Q: What does EAM (force field) give for FeCoNi2 in F-43m?
A: The softest optical mode frequency at q = 0 (negative if unstable) is 214.4 cm-1.

Task: estimate the DFT (PBEsol) result for Ti3V2N5 in Immm.
Answer: D(E) averaged from about 0.2 eV below to about 0.2 eV above E_F 0.612 states/eV per atom

Task: estimate the r2SCAN meta-GGA result for PtCo2NiB4 in Pm (ε_biax = -1% in the (100) plane).
Answer: length of lattice vector a 3.998 Å, b lattice parameter 3.019 Å, c-axis lattice parameter 5.593 Å, density ρ 10.21 g/cm³, average distance from each atom to its closest neighbor 1.959 Å and shortest Ni–X distance (X in the first shell) 2.080 Å

Q: What does GW (G0W0 from PBEsol) give for BaSrTi2O6 in P4/mmm?
A: The calculated band gap is 3.18 eV.
In experiments on Ba0.5Sr0.5TiO3 (alloy, Pm-3m), the optical gap is 3.2 eV (film, spin-coated at 8000 rpm on Si(100), annealed 850 C, reflectance Tauc plot).